With r2SCAN on r2SCAN+rVV10 geometries, we obtain for an O atom (in O2; bonded to O, and to Si of the surface) of reacted O2 (turned into CH3O2 (with CH3 from the slab, on Si)) on α-cristobalite SiO2(101) with 2.4 OSiMe3 and 2.4 OH per nm² (coverage 0.61 per nm²) (remark: one of several forms of this termination; other products may be lower; less sure, as electrons probably drifted into a level that the hole pulls down) a final-state Bader charge of O, including the core-hole charge of -0.45 e and a change in adsorbate Bader electron population from the ground state to the core-hole state (overestimates electron transfer) of 0.39. With ωB97M-V//ωB97X-D3(BJ), we obtain for gaseous LaCl2(OiPr) (name: dichloro(isopropoxo)lanthanum) an energy change of the cation on relaxation from the neutral geometry of -0.81 eV and an energy change on structural relaxation of the anion after vertical electron attachment of -0.07 eV. Calculations on an O atom (neighbours Ga at 1.87 Å (which has 4 O), In at 2.15 Å (5 O), In at 2.19 Å (5 O); 2.86 Å from the defect) at an O vacancy (charge 0; the missing O was bonded to 3 In; nearest metals In at 1.8 Å, In at 2.3 Å, In at 2.3 Å, Ga at 3.6 Å and Zn at 3.6 Å) in reduced-density amorphous InGaZnO4 (ρ = 5.53 g cm⁻³) with r²SCAN (remark: not checked against measurements; a learned potential made the glass; with the core hole its sign may differ) yield a ΔEB(O 1s, initial state) with respect to the pristine-film O average of -0.18 eV and an initial-state O 1s core-level shift (CLS) from the same atom's binding energy in the pristine structure of 0.60 eV. Calculations on the aqueous half-reaction [SnF(OH)3(H2O)2] + 2 H⁺ + 2 e⁻ ⇌ [SnF(OH)(H2O)2] + 2 H2O with PBE0-D3(BJ)/SMD//B3LYP-D4 with 12 explicit outer waters (remark: the method's mean absolute error on like measurements is 0.19 V) yield a standard redox potential (vs. SHE) of 0.23 V. Calculations on MgCo6Ge6 (P6/mmm, No. 191) (r2SCAN-optimized geometry) with r2SCAN+SOC + Boltzmann transport with a constant relaxation time (remark: the same calculation in r2SCAN missed its lab check on Hall coefficients for a constant mean free path; so anisotropic that a polycrystal's value can lie far from the mean) yield a 295 K ordinary Hall coeff. (low field, B along a, − for electrons, + for holes) of 1.73 ×10⁻¹⁰ m³/C, a low-field ordinary Hall coefficient RH at 295 K for B ∥ c of -11.7 ×10⁻¹⁰ m³/C and a low-field ordinary Hall constant at 295 K, averaged over field directions (positive if hole-like) of -2.76 ×10⁻¹⁰ m³/C. Calculations on a surface Ru atom (bonded to H, 6 Al and 4 Ru; level with the adsorbate-free surface's top heavy atom) beside intact adsorbed SiMe3(NMe2) on bare (110) face of RuAl (areal coverage of 1.00 per square nanometer) with PBEsol ΔSCF on r2SCAN+rVV10 geometries (remark: its lab check passed, but had no case like this; its calibration, in a metal, may not carry over) yield a Ru 3d5/2 binding energy (referenced to the Fermi level, calibrated to one measured line) of 278.63 eV. Calculations on the ligand transfer O* + NbF5 → O-NbF4* + F*, which hands F to a top W atom (originally bonded to 5 O) on WO3(001) (monoclinic phase, bare surface) (periodic surface cell, 1.08 nm² in area) with r2SCAN+rVV10 (remark: not checked against measurements) yield an E_ads of the reactant prior to reaction (more negative = stronger binding) of -1.63 eV and a lowest reaction energy found among the sites, separated reactants to product of -1.12 eV. With r2SCAN+rVV10//rev-vdW-DF2, we obtain for ZnI2* dissociation to ZnI* + I* at the (110) surface of molybdenum (remark: this method puts whole depositions too far uphill; a bond is so stretched that an adsorbate may be little more than its pieces) a ΔE_rxn (species adsorbed separately) of -0.41 eV. With ωB97M-V//ωB97X-D3(BJ), we obtain for gaseous InCl(NH2) (name: amidochloroindium) an energy change of the cation on relaxation from the neutral geometry of -1.13 eV and an energy change on structural relaxation of the anion after vertical electron attachment of -0.50 eV. With r2SCAN+rVV10, we obtain for the polar Pca2₁ phase of ZrO2 with 6.25 cat.% Er and compensating vacancies on 1.56% of O sites ((001) film, +2% biaxial strain, one Zr30Er2O63 SQS) a Q_Bader(Er), mean of 2.21 e, a Q_Bader(Zr), mean of 2.69 e and a Q_Bader(O), mean of -1.35 e. With PBEsol, we obtain for a single Bi adatom on Ru(0001), with a quarter layer of O in hcp hollows (2×2) (without surface reaction) (remark: the same calculation in r2SCAN+rVV10 missed its lab check) an atomic binding energy to the surface, referenced to the atom in vacuum (positive if bound) of 4.06 eV. With PBEsol on rescaled r2SCAN geometries, we obtain for nitrogen in an interstitial position in tantalum carbide (Fm-3m, No. 225) (lowest-energy site, N coordinated by 1 C, relative to gas-phase N2) (remark: not checked against measurements) a solution energy without ZPE correction of 3.89 eV and a dissolution energy with r2SCAN zero-point correction of 3.95 eV. Calculations on an O atom (bonded to 1 Ga and 3 Zn; to 1 Ga and 2 Zn without the defect; 3.61 Å from the defect) at an O vacancy (charge +2; the missing O was bonded to 1 Ga and 3 Zn; nearest metals Zn at 2.3 Å, Zn at 2.4 Å, Ga at 2.7 Å, Zn at 2.7 Å and Zn at 3.2 Å) in amorphous oxide of Ga and Zn in the atomic ratio 1:5 with r²SCAN (remark: such values missed their lab check; a learned potential made the glass; the sign means little, as η is near 1) yield an electric quadrupole coupling constant C_Q of the O-17 nucleus of -3.29 MHz and a quadrupolar asymmetry of 0.93. With r²SCAN, we obtain for manganese substituting for titanium in titanium nitride (Fm-3m, No. 225) (element-rich limits at μi = μi(pure element) or where a vacancy formation energy reaches zero, other compounds neglected) (remark: not checked against measurements) a heat of solution of bulk manganese at the Ti-rich limit of 1.96 eV and a heat of solution of bulk manganese at the N-rich limit of -0.26 eV. With HSE06-D3(BJ)//r2SCAN+rVV10, we obtain for the etch step SOCl2(g) → Cl (on 1 Hf) + SOCl (on 2 Hf and 1 O) (SOCl2 breaking its S-Cl bond) on HfO2(-111) (monoclinic phase, bare surface) (periodic surface cell, 1.31 nm² in area) (remark: not checked against measurements) a product energy with respect to the separated reactants of -3.05 eV. With binary-encounter-Bethe (BEB) theory on Hartree-Fock orbitals with an ωB97M-V threshold, we obtain for gaseous Rh(CO)4 (name: tetracarbonylrhodium) (remark: not checked against measurements; Hartree-Fock's electronic state may differ from DFT's) an electron-impact total ionization cross section (TICS) at 50 eV of 12.7 Å², an electron-impact total ionization cross section (TICS) at 70 eV of 14.3 Å², an electron-impact total ionization cross section (TICS) at 100 eV of 14.8 Å², an electron-impact total ionization cross section (TICS) at 200 eV of 12.8 Å², an electron-impact total ionization cross section (TICS) at 500 eV of 8.07 Å² and an electron-impact total ionization cross section (TICS) at 1000 eV of 5.04 Å². With r2SCAN+rVV10, we obtain for Sn/1H-WS2 free-standing monolayer with a four-S vacancy cluster made of two adjacent empty columns (one Sn atom) (remark: not checked against measurements) a through-plane migration barrier across the sheet from the landing site of 3.34 eV. With harmonic transition-state theory on rev-vdW-DF2, we obtain for the reaction Pt(CH3)2(Cp)* → Pt(CH3)(Cp)* + CH3* on Si-terminated PtSi(011) (axes b < a < c) (remark: this method missed its lab check on barriers; the surface itself rearranges; the barrier may be far too high, as the path may not begin at the reactant's lowest pose) a log₁₀(k_−1/s⁻¹), reverse step, per site with θ = 1 for each reacting adsorbate, T = 300 °C of -3.3. With transition-state theory on optB88-vdW//r2SCAN+rVV10 (no better than guessing on published processes), we obtain for the initial uptake of (1-ethyl-1,4-cyclohexadiene)(ethylbenzene)ruthenium after the inhibitor ethanol (100 Pa; a full layer wherever it stays) on adsorbate-free TiN(100) versus a-Si3N4 with coverages of 4.3 NH2 nm⁻² and 4.3 NH nm⁻² (10 Pa precursor partial pressure) (remark: r2SCAN+rVV10 missed its lab check on sticking probabilities; first steps on ideal surfaces, not a film's selectivity; one patch of a glass that a learned potential made; the limits are for a further step that takes 1 s or no time; the slab has a lower form; this approach missed its lab check on selectivity; uptake on Si3N4 is rough; uptake on TiN(100) may be too low) a lower limit of log10 of the uptake rate on TiN(100) over that on Si3N4 at 150 °C of -55.7, a lower limit of log10 of the uptake rate on TiN(100) over that on Si3N4 at 250 °C of -44.8, a lower limit of log10 of the uptake rate on TiN(100) over that on Si3N4 at 350 °C of -37.4, an upper end of the estimated range of log10 of the TiN(100)-to-Si3N4 uptake rate ratio at 150 °C of -49.1, an upper end of the estimated range of log10 of the TiN(100)-to-Si3N4 uptake rate ratio at 250 °C of -40.9 and an upper end of the estimated range of log10 of the TiN(100)-to-Si3N4 uptake rate ratio at 350 °C of -35.2. With HSE06, we obtain for free-standing InSe monolayer with an Al adatom (remark: depends on the cell's size; the same atoms are lower as another defect; such values missed their lab check) a (0/−1) level relative to the valence band maximum of 2.31 eV, a (0/−1) level's depth below the conduction band minimum of -0.04 eV and a charge-state transition energy E(0/-1) on the absolute vacuum scale of -4.13 eV. Calculations on the etch step (*O)(*Si)(*SiH)SiF + HF(g) → (*O)(*SiH)SiF2 + *SiH (HF breaking the Si-Si back bond; O inserted in one of its back bonds) on Si(100)-(2×1) passivated with one H per dimer atom (two per dimer) (periodic surface cell, 1.18 nm² in area) with HSE06-D3(BJ)//r2SCAN+rVV10 (remark: not checked against measurements) yield an E_ads of the reactant prior to reaction (more negative = stronger binding) of -0.35 eV and a product energy with respect to the separated reactants of -1.32 eV. With PBEsol ΔSCF on r2SCAN geometries, we obtain for Se on Si's site in zinc-blende SiGe (F-43m) (an ordered alloy, charge 0, atom: Si with 4 Ge at 2.38 to 2.40 Å, 3.9 Å from the defect) (remark: such values missed their lab check; one k-point can split like atoms by about 0.3 eV; the frozen core may make Si's shifts 10 to 20% too large) a Si 2p XPS chemical shift relative to the defect-free host of 0.08 eV. Calculations on gaseous InCl3(OMe2) (name: trichloro(dimethyl ether)indium) with binary-encounter-Bethe (BEB) theory on Hartree-Fock orbitals with an ωB97M-V threshold (remark: not checked against measurements) yield a total electron-impact ionization cross section at the peak of 19.5 Å² and a peak position of the electron-impact ionization cross section of 76 eV. With transition-state theory on optB88-vdW//r2SCAN+rVV10, we obtain for the reaction N-H* + APTES → N-Si(OEt)2(C3H8N)* + EtOH (APTES = (3-aminopropyl)triethoxysilane) on amorphous Si3N4 with 4.3 NH2 and 4.3 NH per nm² (1.16 nm² cell, gas at 10 Pa) (remark: r2SCAN+rVV10 missed its lab check on sticking probabilities; a higher saddle may lie on the way; crowded by its periodic images; its edge-sharing tetrahedra may be unusually reactive; one patch of a glass that a learned potential made; the slab has a lower form; with estimated vibrations) a log10 of the first-order rate constant for reaction of the adsorbed species, in s⁻¹, at 250 °C of -1.0. With HSE06 ΔSCF, we obtain for a Si atom (bonded to 1 H at 1.46 Å and 3 O at 1.61 to 1.66 Å; 4.6 Å into the amorphous SiO2 from the interface at the Si face (0001) of 4H-SiC) in a stack of SiO2/4H-SiC structure with polar interfaces (remark: atoms' shifts narrowly missed their lab check; one small model of the interface; the frozen core made Si's shifts 12% too large in test molecules; includes this model's interface dipole) a Si 2p binding energy shift relative to the average inside the 4H-SiC of 1.78 eV. With r²SCAN, we obtain for an In atom (with a share of the trapped electrons; neighbours O at 2.14, 2.16 and 2.17 Å; nearest metal Ga at 2.67 Å; 3.5 Å from the defect) at interstitial H (charge -1; as a hydroxyl; nearest metals Ga at 2.4 Å, Ga at 2.5 Å, In at 2.7 Å, In at 2.7 Å and Ga at 2.7 Å) in amorphous oxide of In and Ga in the atomic ratio 1:1 (remark: not checked against measurements; a learned potential made the glass; metals trap two of the electrons, and in HSE06 such forms are almost never as stable as charge +1; includes a lasting rearrangement of the glass; without the cell's charged background, about 0.2 eV higher per unit of positive charge; with the core hole its sign may differ) a ΔEB(In 1s, initial state) with respect to the pristine-film In average of -0.05 eV and an initial-state In 1s core-level shift (CLS) from the same atom's binding energy in the pristine structure of -0.30 eV. With r²SCAN, we obtain for an O atom (bonded to 1 In and 2 Ga; 2.89 Å from the defect) at an O vacancy holding one H (charge -1; as H on metal; the missing O was bonded to 3 Ga; nearest metals Ga at 1.4 Å, In at 2.1 Å, Zn at 2.4 Å, Ga at 3.3 Å and Ga at 3.4 Å) in amorphous In-Ga-Zn-O (In:Ga:Zn = 1:3:2) (remark: not checked against measurements; a learned potential made the glass; metals trap two of the electrons, and in HSE06 such forms are almost never as stable as charge +1; without the cell's charged background, about 0.2 eV higher per unit of positive charge; with the core hole its sign may differ) a ΔEB(O 1s, initial state) with respect to the pristine-film O average of -0.05 eV and an initial-state O 1s core-level shift (CLS) from the same atom's binding energy in the pristine structure of -0.29 eV. With r2SCAN+rVV10, we obtain for an isolated slab with 2 metal-atom layers built from bulk P21/c Hf0.5Zr0.5O2 in the (-111) orientation (Hf and Zr alternating from plane to plane, clean and uncapped) (remark: this method missed its lab check) a cation layer 1–2 spacing change vs. bulk (layer 1 on the higher-E_vac side) of 0.8 %. Calculations on the coherent Al/TaC(100) film-substrate system, with Al strained to the bare substrate (1 ML) with r2SCAN+rVV10 yield a WF of 4.47 eV, a closest film–substrate contact to C, first film layer of 2.07 Å, a mean Bader charge per first-layer atom of 0.59 e and an absolute Hirshfeld spin moment per atom of the top layer of 0.00 μB. Calculations on the reaction Rh(acac)3* → Rh(CH3C(O)CHC(CH2)O)(acac)2* + H* on Rh(111) precovered with 0.6 acac per nm² (1.57 nm² cell, acac: acetylacetonate) with rev-vdW-DF2 yield a C–H distance in the transition state, breaking bond of 1.40 Å, a modulus of the imaginary harmonic frequency of the transition structure on a rigid slab of 686 cm^-1, a net QTAIM charge on the adsorbate in the transition state of -0.69 e and a change in forward activation energy on including zero-point energy of -0.13 eV. With HISS, we obtain for Zn on Si's site in Si2N2O (Cmc21) (net spin 1 μB at charge -1 and 0 μB at charge -2) (remark: such values missed their lab check) an emission FWHM at 0 K for electron capture in charge state -1 of 0.68 eV and an emission FWHM at 0 K for hole capture in charge state -2 of 0.61 eV. With HSE06, we obtain for a vacancy of Ga in zinc-blende GaP (F-43m) (charge -2, spin 1/2, about C3v symmetry, nucleus: P with 3 Ga at 2.32 to 2.34 Å, 3.64 Å from the atom with the most spin, mean of 3 alike) (remark: the isotropic part lacks core polarization) a weakest principal phosphorus-31 hyperfine coupling of 56.8 MHz, a ³¹P principal hyperfine coupling constant (intermediate in magnitude) of 57.4 MHz and a ³¹P HFC Azz (principal value of largest magnitude) of 88.2 MHz.